DFT results

Within r²SCAN, the (001) surface plane of LaPd2SbP (space group P4/nmm) (terminated by a half layer of Sb, with La beneath and, on the other side, terminated by a half layer of Sb, with 2 Pd beneath) is found to have an average surface energy of the two slab faces of 1.22 J/m² and an isotropic part of the mean tensile surface stress of 0.6 N/m.